First-principles data

[ωB97M-V//ωB97X-D3(BJ)] the gas-phase dissociation TiF2(NH2) → TiF(NH2) + F (remark: not checked against measurements): bond dissociation energy at 0 K = 6.46 eV
[r²SCAN-D4//ωB97X-D3(BJ)] the gas-phase dissociation SnMe3(NHtBu) → SnMe2(NHtBu) + CH3 (remark: not checked against measurements): bond dissociation energy at 0 K = 2.51 eV